DFT results

[HSE06 ΔSCF on r²SCAN+rVV10 geometries] zinc-blende ZnS(110) at 1 ML H2S (one per top Zn), a third of it split into SH and H, surface S atom (bonded to 2 H; donating an H bond to S; 1.6 Å above the adsorbate-free surface's top heavy atom) beside reacted aniline (bonded to the surface, from which H2S came loose), at a coverage of 0.82/nm² (remark: its lab check passed, but had no case like this; the surface is metastable, as it has a lower form; other products may be lower): core-level S 2p3/2 binding energy (from the vacuum level of the adsorbate-free surface, calibrated to one measured line) = 168.27 eV, core-level S 2p3/2 binding-energy shift (relative to the substrate's own line) = 1.90 eV
[r2SCAN] TaP in No. 109, free-standing (001) slab, 1.14 nm thick,, 8 atomic layers thick, inequivalent surfaces, Ta-terminated top covered by an ordered hydrogen overlayer at 9 atoms nm⁻², T = 300 K, current ∥ the less conductive in-plane ⟨100⟩ axis (remark: not checked against measurements; for the clean film: magnetic here, unlike the bulk, perhaps spuriously; for the clean film: functionals differ widely on its moments): ratio to the clean film's ballistic conductance (along the same crystal direction) = 1.09
[r²SCAN+rVV10 on rev-vdW-DF2 geometries] bare Co(0001) substrate, ordered monolayer of the alkyne C8H6 (R-C≡CH → RCC* + ½ H2, R = phenyl) (remark: this kind of calculation missed its lab check): packing density with the lowest energy per molecule (out of 3.17, 3.81 and 4.76) = 3.81 molecules/nm²
[PBE0-D3(BJ)/SMD//B3LYP-D4] H2O2 cleavage of the Sc-N bond in ScCl2(H2O)-NHSc(OH)2(H2O), a cluster model of ScN, in aqueous solution, with the O-O bond of H2O2 left intact, 3 additional explicit H₂O, etchant at 1 mol L⁻¹, path starting with binding of the new group at the metal center (remark: this method missed its lab check; no saddle was found, so a constrained structure stands in for it; includes the metal's uptake of water; the metal may hold too few waters; forms with a further bridge, which can be much lower, were left out): Gibbs energy of the third transition state relative to the separated reactants (Sc-N breaks, 25 °C) = -37.2 kJ/mol
[r2SCAN] Al3Ir in No. 194, free-standing (11-20) slab, 1.49 nm thick,, conduction along [1-100] at 300 K, 7 atomic planes thick (remark: not checked against measurements): ballistic conductance per width = 6.68 G₀/nm, ballistic conductance per cross-sectional area = 0.346 ×10¹⁵ S/m², ratio to the bulk's ballistic conductance per area = 1.48, ratio to the bulk's conductivity (at the same constant relaxation time) = 1.62
[rev-vdW-DF2] BH2N(C(CH3)(NCH3))(CH3)* → Me-amd* + BH2* on the Ru(0001) surface, Me-amd: N,N'-dimethylacetamidinate (remark: this method missed its lab check; a lower, chelated state may have been missed): activation barrier from the adsorbed reactant = 0.95 eV
[r2SCAN] an N vacancy with added O near the interface of Si3N4 on Si(001), 0.3 Å into the amorphous Si3N4 from interface 1 (remark: one site in one model; the carrier is trapped on other atoms nearby; the defect moves or rebonds away from this site; includes a wider rearrangement of the stack; its depth differs with its charge; not checked against measurements): binding energy (positive if bound) relative to a free O atom (Fermi level at the VBM of Si) = 10.59 eV
[r²SCAN+rVV10] free-standing (110) slab of tetragonal (P42/nmc) Hf0.5Zr0.5O2 with 8 cation layers, hkl for a 3.6 × 3.6 × 5.2 Å cell, Hf/Zr planes alternating, 2 × (O → 2 F) per face per 26 Å² (remark: not checked against measurements; the bare film is only metastable; it may have no barrier to the lower form; only metastable): energy change from the bare film (per O replaced by 2 F, taking up HF and giving off H2O, negative if favorable) = -2.838 eV, change in ionisation energy from the bare film (from the bulk band edge, mean of both faces) = 0.24 eV
[HSE06] monoclinic ZrO2, fluorine–nitrogen defect pair (F(O)–N(O)), charge -1, spin 1/2, on the O site with 4 Zr at a mean 2.21 Å and the O site with 3 Zr at a mean 2.09 Å, about C1 symmetry, nucleus: F with 3 Zr at 2.18 to 2.31 Å, part of the defect, 2.18 Å from the atom with the most spin (remark: in a test radical the isotropic part was over 25% off the all-electron value): principal ¹⁹F hyperfine value (smallest in size) = 2.32 MHz, principal ¹⁹F hyperfine value (middle in size) = 3.47 MHz, principal ¹⁹F hyperfine value (largest in size) = 24.2 MHz, core-polarization part of the isotropic ¹⁹F hyperfine coupling = -2.90 MHz
[HSE06 on r²SCAN+rVV10 geometries] P21/c HfO2 with 9.38% of the cations replaced by La and 9.38% by V, fully relaxed Hf26La3V3O64 supercell, one special quasi-random structure (remark: not checked against measurements; the polar phase is strongly distorted): highest filled level relative to the polar Pca21 phase's (aligned at the anions) = 0.02 eV, lowest empty level relative to the polar Pca21 phase's (aligned at the anions) = -0.08 eV
[HSE06 on r²SCAN+rVV10 geometries] polar orthorhombic (Pca21) ZrO2 with Ca on 3.12% of the cation sites, compensating vacancies on 1.56% of the O sites and uncompensated vacancies on 3.12% of the O sites, stress-free, one quasi-random Zr31CaO61 cell, uniform polarization reversal with the polar and spacer layers swapping roles (remark: not checked against measurements; an electronic state is unsure): switching barrier = 36.5 meV per formula unit
[dielectric-dependent range-separated hybrid r²SCAN] Cl on N's site beside Cl on N's site in free-standing monolayer h-BN (remark: the same atoms are lower as another defect; the conduction band edge is a weakly bound state; such values missed their lab check): transition level below conduction band (0/-1) = 1.82 eV